## massicot (PbO)
HSE06 with spin-orbit coupling results
difference between the direct and fundamental band gaps (HSE06+SOC): 0.32 eV
HSE06 band gap reduction due to spin-orbit coupling: 0.11 eV

## orthorhombic GeS in Pnma
HSE06 with spin-orbit coupling results
difference between the direct and fundamental band gaps (HSE06+SOC): 0.01 eV
HSE06 band gap reduction due to spin-orbit coupling: 0.00 eV